Simulation summary

## an isolated pair of neutral Lu and Ir atoms, lowest electronic state found, relative to the separate atoms
scalar-relativistic ωB97M-V results
remark: not checked against measurements
interaction energy at a separation of 0.45 Å: 7246.9 eV
interaction energy at a separation of 0.5 Å: 5092.5 eV
interaction energy at a separation of 0.6 Å: 2577.4 eV
interaction energy at a separation of 0.7 Å: 1388.6 eV
interaction energy at a separation of 0.8 Å: 782.8 eV
interaction energy at a separation of 0.9 Å: 452.2 eV

## isolated neutral Y–Hf atom pair, lowest electronic state found, relative to the separate atoms
scalar-relativistic Hartree-Fock results
remark: not checked against measurements
interaction energy at a separation of 0.8 Å: 579.4 eV
interaction energy at a separation of 0.9 Å: 359.4 eV
interaction energy at a separation of 1 Å: 227.3 eV

## isolated neutral Al–Sb atom pair, lowest electronic state found, relative to the separate atoms
scalar-relativistic CCSD(T) results
remark: not checked against measurements; the basis may hold a barely bound electron too tightly
interaction energy at a separation of 0.4 Å: 2353.9 eV

## an isolated pair of neutral Ar and Ba atoms, lowest electronic state found, relative to the separate atoms
scalar-relativistic PBE0 results
remark: not checked against measurements
interaction energy at a separation of 3.25 Å: 0.190 eV
interaction energy at a separation of 3.5 Å: 0.124 eV
interaction energy at a separation of 3.75 Å: 0.079 eV
interaction energy at a separation of 4 Å: 0.046 eV

## an isolated pair of neutral As and Zr atoms, lowest electronic state found, relative to the separate atoms
scalar-relativistic LDA results
remark: not checked against measurements
interaction energy at a separation of 0.3 Å: 8374.5 eV
interaction energy at a separation of 0.35 Å: 5649.3 eV
interaction energy at a separation of 0.4 Å: 3903.8 eV
interaction energy at a separation of 0.45 Å: 2799.2 eV
interaction energy at a separation of 0.5 Å: 2075.6 eV
interaction energy at a separation of 0.6 Å: 1109.5 eV

## isolated neutral Li–Xe atom pair, lowest electronic state found, relative to the separate atoms
scalar-relativistic r2SCAN results
remark: not checked against measurements
interaction energy at a separation of 0.1 Å: 10757.8 eV
interaction energy at a separation of 0.125 Å: 7446.1 eV
interaction energy at a separation of 0.15 Å: 5450.0 eV
interaction energy at a separation of 0.2 Å: 3235.6 eV
interaction energy at a separation of 0.25 Å: 2055.4 eV
interaction energy at a separation of 0.3 Å: 1366.4 eV

## isolated neutral Li–Re atom pair, lowest electronic state found, relative to the separate atoms
scalar-relativistic CCSD(T) results
remark: not checked against measurements; lacks spin-orbit coupling, which matters here; less sure, as one determinant describes the pair poorly
interaction energy at a separation of 2.2 Å: -0.037 eV

## isolated neutral Li–Au atom pair, lowest electronic state found, relative to the separate atoms
scalar-relativistic r2SCAN results
remark: not checked against measurements
interaction energy at a separation of 0.4 Å: 745.5 eV
interaction energy at a separation of 0.45 Å: 534.6 eV
interaction energy at a separation of 0.5 Å: 391.3 eV
interaction energy at a separation of 0.6 Å: 221.5 eV
interaction energy at a separation of 0.7 Å: 132.3 eV
interaction energy at a separation of 0.8 Å: 81.40 eV